We ran DFT-HSE06 on ScAgF4 in #14 and found that its E_form is -3.16 eV/atom.

We ran r²SCAN+rVV10 on La2Ir6Zn in #164 (remark: doubtful: it includes the strain energy of another functional's geometry) and found that its E_form is -0.36 eV/atom.

We ran DFT-PBEsol on ScIn2Ga4AlAs8 in #6 and found that its E_form is -0.31 eV/atom.

When Ba2HfZrF12 in #21 is calculated with vdW-DF-cx (remark: doubtful: it relaxed to a cell whose proportions differ from the given one's by over 8%), the E_form is -4.20 eV/atom.

When In5N2PAs2 in R3m is calculated with BEEF-vdW (remark: doubtful: it includes the strain energy of another functional's geometry), the E_form is 0.12 eV/atom.

We ran vdW-DF-C09 on MnRu3Ir2 in #10 (remark: doubtful: it includes the strain energy of another functional's geometry) and found that its E_form is 0.00 eV/atom.

We ran DFT-PBEsol on ordered HgSe0.6Te0.4 in #44 and found that its E_form is -0.18 eV/atom.

When SrPd2P4 in #139 is calculated with DFT-HSE06, the E_form is -0.74 eV/atom.

We ran DFT-r2SCAN on Sn4Se3STe4 in Cm (remark: doubtful: it includes the strain energy of another functional's geometry) and found that its E_form is -0.25 eV/atom.

When BaGaSbF in #129 is calculated with DFT-HSE06 (remark: doubtful: it includes the strain energy of another functional's geometry), the E_form is -1.84 eV/atom.

We ran DFT-PBEsol on CoMg2In2 in #123 and found that its E_form is 0.12 eV/atom.

We ran rMS-RPBEl on BaSrBiAt in R3m (remark: doubtful: it includes the strain energy of another functional's geometry) and found that its E_form is -1.34 eV/atom.

We ran WC on VFe4AlSi2 in R-3m (remark: doubtful: it includes the strain energy of another functional's geometry) and found that its E_form is -0.56 eV/atom.

We ran vdW-DF2 on Ru4CuAl5 in #83 (remark: doubtful: it includes the strain energy of another functional's geometry) and found that its E_form is -0.62 eV/atom.

We ran DFT-PBEsol on In3GaAl2P3Sb2As in #146 and found that its E_form is -0.15 eV/atom.

We ran SevenNet-l3i5 (machine-learned potential) on TiNbAu8 in #83 and found that its E_form is -0.17 eV/atom.

We ran TM on Cd2SnPbAs2Sb2 in #5 (remark: doubtful: it includes the strain energy of another functional's geometry) and found that its E_form is 0.09 eV/atom.

We ran MACE-MPA-0 (machine-learned potential) on Ru3IrS8 in R-3 and found that its E_form is -0.52 eV/atom.

When Sc2MnNi3 in #194 is calculated with SCAN+rVV10 (remark: doubtful), the E_form is -0.48 eV/atom.

We ran rVV10 on TaTi2SnSe8 in P3m1 and found that its E_form is -0.76 eV/atom.

When IrRuNi6Ge2Si6 in #146 is calculated with DFT-PBEsol, the E_form is -0.50 eV/atom.

We ran DFT-PBEsol on BaAuBiSe3 in P21/m and found that its E_form is -0.83 eV/atom.

When AgCu2PSe4 in #121 is calculated with DFT (LDA) (remark: doubtful: it includes the strain energy of another functional's geometry), the E_form is 0.00 eV/atom.

When a 2D sheet of MoVSe2Te2 in #6 (number of layers: 1) is calculated with rVV10, the E_form is -0.26 eV/atom.